Simulation summary

compound & case & method & remark & k$_{t}$^2 [%] \\
\hline
wurtzite-type Ga$_{0.75}$Sc$_{0.25}$N with aluminum substituted on 25% of the cation sites & stress-free, one quasi-random Ga24Sc12Al12N48 cell & DFT-LDA & not checked against measurements & 10.6 \\
wurtzite AlN with Y on 16.7% of the cation sites & (0001) film at +3% biaxial strain, one quasi-random Al40Y8N48 cell & DFT-LDA & the same calculation in r2SCAN+rVV10 missed its lab check & 20.8 \\
wurtzite-type AlN with indium substituted on 33.3% of the cation sites & (0001) film at +2% biaxial strain, one quasi-random Al32In16N48 cell & r2SCAN+rVV10 & this method missed its lab check & 9.1 \\
B4 Al$_{0.75}$Sc$_{0.25}$N with 4.17% P occupancy of the anion site & stress-free, one quasi-random Al36Sc12P2N46 cell & DFT-LDA & the same calculation in r2SCAN+rVV10 missed its lab check & 14.8 \\
wurtzite-type AlN with indium substituted on 8.33% of the cation sites & (0001) film at +2% biaxial strain, one quasi-random Al44In4N48 cell & DFT (r2SCAN) & the same calculation in r2SCAN+rVV10 missed its lab check & 10.1 \\
wurtzite AlN co-doped with In (8.33% of cation sites) and Lu (8.33% of cation sites) & stress-free, one quasi-random Al40In4Lu4N48 cell & r2SCAN+rVV10 & this method missed its lab check & 7.6 \\
wurtzite-type GaN with lanthanum substituted on 8.33% of the cation sites & (0001) film at -3% biaxial strain, one quasi-random Ga44La4N48 cell & DFT-LDA & not checked against measurements & 0.8 \\
wurtzite AlN co-doped with Be (25% of cation sites) and Sn (25% of cation sites) & stress-free, one quasi-random Al24Be12Sn12N48 cell & hybrid DFT (HSE06) & the same calculation in r2SCAN+rVV10 missed its lab check & 7.0 \\
wurtzite AlN co-doped with Li (4.17% of cation sites) and Ti (8.33% of cation sites) & stress-free, one quasi-random Al42Ti4Li2N48 cell & hybrid DFT (HSE06) & the same calculation in r2SCAN+rVV10 missed its lab check & 8.3 \\
wurtzite-structure AlN with 6.25% cation-site occupancy by silicon and 2.08% charge-compensating metal-site vacancies & (0001) film at -3% biaxial strain, one quasi-random Al44Si3N48 cell & r2SCAN+rVV10 & this method missed its lab check & 2.9 \\
wurtzite-type AlN with indium substituted on 16.7% of the cation sites & (0001) film at -2% biaxial strain, one quasi-random Al40In8N48 cell & DFT (r2SCAN) & the same calculation in r2SCAN+rVV10 missed its lab check & 2.9 \\
wurtzite AlN with Gd on 8.33% of the cation sites & (0001) film at 0% biaxial strain, one quasi-random Al44Gd4N48 cell & DFT-LDA & the same calculation in r2SCAN+rVV10 missed its lab check & 9.3 \\
wurtzite-type GaN with scandium substituted on 33.3% of the cation sites & (0001) film at -2% biaxial strain, one quasi-random Ga32Sc16N48 cell & DFT (PBEsol) & not checked against measurements & 3.5 \\
wurtzite-type AlN with lutetium substituted on 33.3% of the cation sites & stress-free, one quasi-random Al32Lu16N48 cell & hybrid DFT (HSE06) & the same calculation in r2SCAN+rVV10 missed its lab check & 16.2 \\
wurtzite-type AlN with gadolinium substituted on 33.3% of the cation sites & stress-free, one quasi-random Al32Gd16N48 cell & DFT (r2SCAN) & the same calculation in r2SCAN+rVV10 missed its lab check & 9.5 \\
wurtzite GaN co-doped with Mg (16.7% of cation sites) and Zr (16.7% of cation sites) & stress-free, one quasi-random Ga32Mg8Zr8N48 cell & hybrid DFT (HSE06) & not checked against measurements & 9.8 \\